{"compound": "LuNbO4", "space_group": "I41/amd", "system": "at a pressure of 6 GPa", "method": "DFT-HSE06", "calculated minimum direct band gap [eV]": 5.647}
{"compound": "CaZnO2", "space_group": "Cmcm", "method": "vdW-DF3-opt1", "calculated VBM–CBM gap [eV]": 2.25}
{"compound": "Ti2MoPt", "space_group": "Fm-3m", "system": "at the lattice parameters of Hf2MoPt", "method": "DFT-HSE06", "remark": "without LO-TO splitting", "top zone-centre optical mode [cm^-1]": 199}
{"compound": "Na3LiCl2I2", "space_group": "C2", "method": "DFT-PBEsol", "static relative permittivity": 4.7}